YSc3O6 [Ia-3], (111) surface
functional: r²SCAN
E$_{vac}$ − E$_{VBM}$: 6.07 eV

orthorhombic V$_{12}$MnGe$_3$ [Pmmm, orthorhombic]
functional: r²SCAN
K$_0$: 179 GPa

Co3Ni12Si32 [Im-3m], no spin
functional: r²SCAN
volume: 13.0 Å3/atom

monoclinic titanium(IV) carbonate [P2$_1$/c, monoclinic]
functional: r²SCANh
magnetic moment per atom: 0.00 μB/atom

ScCr6Ge6 [Amm2]
functional: r²SCAN
calculated VBM–CBM gap: 0.00 eV

Ta5Si3N [P63/mcm], (11-22) surface
functional: RPBE
E$_{ad}$ of H using RPBE: -0.53 eV
OH adsorption energy using the revised PBE functional of Hammer, Hansen and Nørskov: -1.36 eV
RPBE adsorption energy difference ΔE_H − ΔE_OH: 0.83 eV

rhombohedral In$_{24}$Al$_8$AsP$_{31}$ [R3m, rhombohedral]
functional: r²SCANh
calculated energy gap including spin-orbit interaction: 2.14 eV
crystallographic density D$_x$: 4.29 g/cc
energy relative to competing phases: 12 meV atom⁻¹

LaTaN3 [Imma]
functional: r²SCAN
largest atom-resolved magnetic moment: 0.32 Bohr magnetons
saturation magnetization: 0.17 T
modulus of the electron spin polarization P(E$_F$): 84 %
energy by which FM order is favored over the best competing order: 12 meV per magnetic atom

rhombohedral Zr$_6$F [R-3, rhombohedral], without spin polarization
functional: r²SCAN
crystallographic density D$_x$: 6.44 g/cc
cohesive energy (E$_{coh}$): 5.61 eV per atom
D(E$_F$): 1.086 per eV per atom

Sc4Ga2O [I4/mmm]
functional: r²SCAN
calculated VBM–CBM gap: 0.00 eV

PrNiRh [Imma]
functional: r²SCAN
volume: 17.4 Å3/atom

orthorhombic TlScZrSe$_5$ [Cmcm, orthorhombic]
functional: HSE06 with spin-orbit coupling
calculated VBM–CBM gap: 1.18 eV